Simulation summary

Mo4BCP2 (space group P-3m1), Cl_P center, on 1 of 8 sublattice sites
functional: PET-MAD-S 1.6 (machine-learned potential)
ΔE_sub: 0.73 eV

Y2ScAlN4 (space group R-3m), C_N center (next to 3 Al and 3 Y), on 1 of 16 sublattice sites
functional: BLYP
net spin magnetic moment per cell: 0.932 μB
maximum site-projected spin moment: 0.510 μB

IrGe(001) slab (space group Pnma), t_film = 6.3 Å
functional: r2SCAN
electron work function: 4.85 eV

beta-Si3N4 (space group P63/m), (0001) surface, 7.3 Å film
functional: HSE06
calculated bandgap: 3.26 eV
measured: bulk Si3N4 (amorphous): band gap 5.0 eV (stoichiometric)

Tl2SbBi (space group P4/mmm), Se substituting for Bi, 1 in 8
functional: PBEsol
a-axis length: 4.657 Å
unit-cell parameter c: 5.328 Å
doped-site bond distance d_avg, averaged over the 12 nearest neighbours: 3.398 Å
relative change in mean atomic volume: -1.189 %

Sc2Ti2O7 (space group C2/m)
functional: PBEsol
static εr: 15.9

AuScSSe (space group P3m1), two-dimensional crystal, 1 layer thick
functional: PBE+D3(BJ)
cleaving energy: 0.41 J/m^2

cristobalite-like boron orthophosphate, neutral V_P center, 30-atom simulation cell
functional: PBEsol+D3
net spin magnetic moment per cell: 1 μB
maximum site-projected spin moment: 0.222 μB

BaMg2(10-10) slab (space group P63/mmc), t_film = 5.7 Å
functional: r2SCAN
average DOS within approximately ±0.2 eV of the Fermi level: 0.953 states/eV per atom

CaNi2Si (space group P63/mmc), Zn substituting for Ni, 1 in 16
functional: PW91
remark: doubtful: it includes the strain energy of another functional's geometry
ΔE_sub: 0.42 eV

W2Mo2S7Se (space group P3m1), neutral V_Mo center (site 1 of 2), pure-element reservoirs, 36-atom supercell
functional: r2SCAN+D3(BJ)
formation enthalpy: 7.09 eV

dibarium nitride(10-11) slab (space group R-3m), t_film = 10.1 Å
functional: AM05
specific surface energy: 0.45 J/m^2

Ni3Fe(100) slab (space group I4/mmm), t_film = 5.3 Å
functional: LDA
average DOS within approximately ±0.2 eV of the Fermi level: 1.180 states/eV per atom
spin polarisation near the Fermi level: -66.55 %
maximum site-projected spin moment: 3.054 μB

zinc blende SnGe, In_Sn center, In doping level: 12.5%
functional: PBE
average DOS within approximately ±0.4 eV of the Fermi level: 0.188 states/eV per atom

SiCO4 (space group Cc)
functional: PBE
calculated bandgap: 6.51 eV

ilmenite-type lithium metaniobate(0001) slab (space group R-3), t_film = 9.5 Å
functional: MACE-MPA-0+D3(BJ) (machine-learned potential)
specific surface energy: 0.69 J/m^2

titanium monosilicide, (010)-cut slab, roughly 8 Å in thickness, outermost Ti sites occupied by Nb
functional: PBEsol
electron work function: 3.89 eV

LaYZr2O7 (space group Imma)
functional: SevenNet-0+D3(BJ) (machine-learned potential)
ΔHf: -3.53 eV per atom

HfSn3O8 (space group Pmmm), neutral V_Sn center (site 3 of 3), pure-element reservoirs, 24-atom supercell
functional: SCAN
remark: doubtful: it includes the strain energy of another functional's geometry
formation enthalpy: 13.09 eV

HfTaC2(110) slab (space group P4/mmm), t_film = 6.8 Å
functional: PBEsol
specific surface energy: 1.78 J/m^2

YIn2GaN4(010) slab (space group Cm), t_film = 8.9 Å
functional: RPBE
remark: doubtful: it includes the strain energy of another functional's geometry
specific surface energy: 0.94 J/m^2

TiNb4AlC2 (space group P-6m2), Pb_Al center, on 1 of 4 sublattice sites
functional: LDA
remark: doubtful: it includes the strain energy of another functional's geometry
ΔE_sub: 1.02 eV

galena (lead sulphide), neutral V_S center, supercell of 32 atoms, under sulfur-rich conditions
functional: PBE
remark: doubtful: it includes the strain energy of another functional's geometry
formation enthalpy: 1.80 eV

InGaAl2P4 (space group P3m1), (11-20) surface, 9.8 Å film
functional: PBE
calculated smallest direct gap: 1.735 eV

TaNb3Se16I2 (space group I222)
functional: MACE-MPA-0 (machine-learned potential)
ΔHf: -0.59 eV per atom

Ca2Pd3Ge (space group R-3m), neutral Ca-on-Ge antisite, 24-atom cell, from the pure elements
functional: optB86b-vdW
remark: doubtful: it includes the strain energy of another functional's geometry
formation enthalpy: 2.21 eV

TaW3S7Se (space group P3m1), neutral V_S center (site 2 of 7), 36-atom simulation cell
functional: PBE+D3(BJ)
avg. 1NN radial relaxation around the defect (+ outward, − inward): -0.022 Å
displacement d_max of the most displaced host atom: 0.038 Å

GaAlInN3 (space group P3m1), C substituting for N (next to 3 Ga and 3 In), 16.7% C
functional: WC
remark: doubtful
net spin magnetic moment per cell: 0.180 μB
maximum site-projected spin moment: 0.090 μB

Te2As2S (space group C2/m), (010) surface, 7.7 Å film
functional: HSE06@PBE
ionization potential: 5.47 eV

NbVO5(100) slab (space group Pmn21), t_film = 5.6 Å
functional: PBE
specific surface energy: 0.39 J/m^2

caesium hexafluorosilicate(110) slab (space group Fm-3m), t_film = 12.5 Å
functional: MS2
calculated smallest direct gap: 7.065 eV

SnSiGeO6 (space group P1)
functional: rigid-ion Morse (force field)
bulk modulus K: 13 GPa